First-principles data

β-Si3N4(0001) slab covered with 6.0 F/nm² and 6.0 NH/nm², etch step (*N)2(*NH)SiF + CF4(g) → (*N)2SiF2 + *NH(CF3) (CF4 breaking the Si-N back bond (to *NH)), supercell cross-section 1.50 nm²
functional: r2SCAN+rVV10
d(Si–F) of the new bond in the product: 1.60 angstrom
d(N–C) of the new bond in the product: 1.44 angstrom

Si(111) surface with each topmost Si atom bonded to one H atom, etch step (*Si)GeF3 → *SiF + GeF2(g) (GeF2 leaving), supercell cross-section 1.15 nm²
functional: r2SCAN+rVV10
d(Si–F) of the new bond in the product: 1.62 angstrom

Si0.5Ge0.5(100)-(2×1), with one F on each dimer atom, etch step (*Si)2SiF2 + F2(g) → (*Si)SiF3 + *SiF (F2 breaking the Si-Si back bond; once the site has reacted with 1 F2), at the Si that starts bonded to F at 1.59, F at 1.59, Si at 2.33 and Si at 2.34 Å, whose 2.34 Å bond breaks, 1.22 nm² cell
functional: r2SCAN+rVV10
remark: one random arrangement of the alloy
product-state Si-F distance, shorter of the two newly formed bonds: 1.61 angstrom
length of the new Si-F bond in the product, longer of two: 1.64 angstrom

α-cristobalite SiO2(101) with 4.9 single silanols per nm², etch step (*CH2)(*O)2SiF + CH3F(g) → (*CH2)(*O)SiF2 + *OCH3 (CH3F breaking the Si-O back bond; CH2 in place of one of the site's O neighbours), 1.63 nm² cell
functional: r2SCAN+rVV10
d(Si–F) of the new bond in the product: 1.61 angstrom
d(O–C) of the new bond in the product: 1.45 angstrom